DFT results

With MACE-MPA-0 (machine-learned potential), we obtain for GdRu3Si2 [P6/mmm] (remark: without LO-TO splitting) a highest optical phonon frequency at Γ of 393 cm⁻¹.

With DFT (PBE), we obtain for In3ScAl2N6 [P31m] (-1.6% uniaxial strain along [11-20]) (remark: without LO-TO splitting) a highest optical phonon frequency at Γ of 667 cm⁻¹.

Calculations on K₃PS₄ [I-42m, #121] with PET-MAD-S 1.6+D3(BJ) (machine-learned potential) (remark: without LO-TO splitting) yield a highest optical phonon frequency at Γ of 536 cm⁻¹.

With r2SCAN meta-GGA, we obtain for Cd₃In [Pm-3m, #221] (remark: without LO-TO splitting) a highest optical phonon frequency at Γ of 118 cm⁻¹.

With DFT (PBEsol), we obtain for F₆Li₂Zr [P-31m, #162] (+0.5% biaxial strain in the (0001) plane) (remark: without LO-TO splitting) a highest optical phonon frequency at Γ of 569 cm⁻¹.

With SevenNet-l3i5 (machine-learned potential), we obtain for Fe₃Mn₃Sn₂ [P-6m2, #187] (remark: without LO-TO splitting) a highest optical phonon frequency at Γ of 272 cm⁻¹.

With PET-OMAD-S (machine-learned potential), we obtain for BiIn₆Sb₅ [P-4m2, #115] (remark: without LO-TO splitting) a highest optical phonon frequency at Γ of 179 cm⁻¹.

Calculations on HfSnPt2S8 [C2/m] with PET-OMat-S (machine-learned potential) (remark: without LO-TO splitting) yield a highest optical phonon frequency at Γ of 333 cm⁻¹.